Br<sub>2</sub>Cl<sub>3</sub>F<sub>3</sub> (Cm); PBE+D3(BJ) (remark: doubtful); CBM effective mass: 0.99 m₀
zabuyelite (Li2CO3) (C2/c), -2.25% biaxial strain in the (100) plane; PBEsol; CBM effective mass: 1.76 m₀
Si<sub>2</sub>O<sub>3</sub>H<sub>2</sub> (R-3), +2.4% strain applied along the [0001] axis; rev-vdW-DF2; CBM effective mass: 1.48 m₀
YSi<sub>2</sub>NbO<sub>8</sub> (I-4), under biaxial strain of +0.75% in the (100) plane; PBE (remark: doubtful: the k-points may have missed a band edge, or a crossing of bands); CBM effective mass: 4.45 m₀
yttrium orthoaluminate (YAlO<sub>3</sub>) (Imma); r2SCAN; CBM effective mass: 0.78 m₀
titanium orthosilicate (TiSiO<sub>4</sub>) (Cmmm); PBEsol; CBM effective mass: 0.80 m₀
barium aluminum tantalate (Ba<sub>2</sub>AlTaO<sub>6</sub>) (Fm-3m); r2SCAN; CBM effective mass: 0.93 m₀
hexagonal boron nitride, +2% (0001) biaxial strain, out-of-plane dimension fixed; GFN1-xTB (tight binding); CBM effective mass: 0.73 m₀
GeSi<sub>7</sub> (Pmm2); LDA (remark: doubtful); CBM effective mass: 0.33 m₀
GaAlN2 (P3m1); GLLB-SC; CBM effective mass: 0.25 m₀
zirconium nitride bromide (ZrNBr) (Pmmn); vdW-DF2; CBM effective mass: 0.53 m₀
SnHf<sub>2</sub>SiO<sub>8</sub> (I-4m2), under biaxial strain of -3% in the (001) plane; PBE; CBM effective mass: 0.55 m₀
ZnCd<sub>2</sub>Te<sub>3</sub> (Cm), -1% strain applied along the [001] axis; mBJ; CBM effective mass: 0.15 m₀
ZnMgCl<sub>4</sub> (P2/m); PBEsol+D3; CBM effective mass: 0.40 m₀
Y3TaO7 (C2221); PBE; CBM effective mass: 1.16 m₀
MnLi<sub>8</sub>O<sub>6</sub> (R-3), under 2.5 GPa; r2SCAN; CBM effective mass: 3.05 m₀
Sn3GeO8 (Immm), +1.5% biaxial strain in the (100) plane, other dimensions held; r2SCAN; CBM effective mass: 0.21 m₀
SnCs<sub>2</sub>GeBr<sub>6</sub> (P4/m), under biaxial strain of +2.4% in the (100) plane; PBE; CBM effective mass: 0.11 m₀
hafnium titanate (HfTiO<sub>4</sub>) (P-4m2), under 6 GPa; PBE (remark: doubtful); CBM effective mass: 1.08 m₀
YPbPI₂ (P6̄m2, no. 187); r²SCAN+rVV10; CBM effective mass: 1.09 m₀
GaInPAs (P-4m2), under biaxial strain of -0.75% in the (001) plane; PBEsol; CBM effective mass: 0.03 m₀
CuAgCs<sub>2</sub>O<sub>2</sub> (C2/m); PBEsol (remark: doubtful); CBM effective mass: 1.06 m₀
Mo<sub>3</sub>WS<sub>8</sub> (Pmm2), under biaxial strain of +2% in the (010) plane; rev-vdW-DF2; CBM effective mass: 0.63 m₀
rutile magnesium fluoride, +1.6% strain applied along the [110] axis; PBE; CBM effective mass: 0.53 m₀